Calculated properties

* one Cd atom on free-standing pristine monolayer 1T-HfS2, at the transition state for passing through: r2SCAN+rVV10 (remark: the spin state depends on the k-mesh) Hirshfeld moment on Cd 0.01 Bohr magnetons, total magnetization 0.0 Bohr magnetons